[GGA-PBEsol] CdGeO3 perovskite (Pnma), (100) surface, 10.6 Å film (remark: doubtful: the cells may differ in a second way, such as a distortion that only some of them made, so their differences needn't come from the stated change): surface energy = 0.9 J/m²
[PET-OMat-S (machine-learned potential)] Ni3CuAl2 (P4/mmm), neutral Ni-on-Cu antisite, 24-atom cell, from the pure elements: formation enthalpy = 0.1 eV